First-principles data

| Formula | Symmetry | Case | Method | Result |
|---|---|---|---|---|
| Ru3CuAl4 | Pmmm | neutral Cu vacancy, 32-atom cell, from the pure elements | SevenNet-0 (machine-learned potential) | defect formation enthalpy ΔH$_f$ 0.68 eV |
| CdZn$_8$Se$_9$ | P1 | pair in the far arrangement | Stillinger-Weber (force field) | pair binding energy (negative = bound) -0.011 eV |